GaAs (F-43m), recoiling As atom, bonded to 4 Ga, 144-atom cell at 0 K, kicked about 3° off [-1-1-1], 3° from pointing at a bonded neighbour, on a line that passes 0.1 Å from the Ga atom 2.5 Å ahead, one trajectory after a recoil of 10.9 eV | r²SCAN molecular dynamics | kinetic energy of the struck atom (at 61.81 fs) 1.11 eV | kinetic energy of the struck atom (at 89.45 fs) 0.46 eV | kinetic energy of the struck atom (at 136.28 fs) 0.03 eV | kinetic energy of the struck atom (at 203.78 fs) 0.04 eV | kinetic energy of the struck atom (at 301.28 fs) 0.04 eV | kinetic energy of the struck atom (at 451.28 fs) 0.50 eV